{"formula": "MnNi3Ga2", "sg": "P-3m1", "case": "+0.75% biaxial strain in the (0001) plane", "xc": "r2SCAN+rVV10", "V/N [A^3/atom]": 12}
{"formula": "ordered YSc0.5In0.5N2", "sg": "P4/mmm, #123", "case": "-1% biaxial strain in the (001) plane", "xc": "r²SCAN", "V/N [A^3/atom]": 13}
{"formula": "TiAuInGa", "sg": "Pmmm", "xc": "r2SCAN+SOC", "V/N [A^3/atom]": 17}
{"formula": "IrPTe", "sg": "Pca21, #29", "xc": "PET-MAD-S 1.6 (machine-learned potential)", "V/N [A^3/atom]": 19}
{"formula": "Ca3SSe2", "sg": "P-3m1, #164", "xc": "r²SCAN", "V/N [A^3/atom]": 25}
{"formula": "BaZn3In", "sg": "I4mm, #107", "xc": "r²SCAN", "V/N [A^3/atom]": 24}
{"formula": "MgScY", "sg": "I4mm, #107", "xc": "HSE06", "V/N [A^3/atom]": 27}
{"formula": "Ca2CuO2I", "sg": "R-3m, #166", "xc": "LDA+U", "V/N [A^3/atom]": 19}
{"formula": "GeSi2", "sg": "P-3m1, #164", "case": "-0.5% biaxial strain in the (0001) plane", "xc": "GFN1-xTB (tight binding)", "V/N [A^3/atom]": 23}
{"formula": "Ag2Ru5", "sg": "I4/mmm, #139", "xc": "HSE06", "V/N [A^3/atom]": 14}
{"formula": "Ag2CdGeS2Te2", "sg": "Fmm2, #42", "xc": "LDA", "V/N [A^3/atom]": 26}
{"formula": "TiPtNi2", "sg": "P4/mmm, #123", "xc": "HSE06", "V/N [A^3/atom]": 13}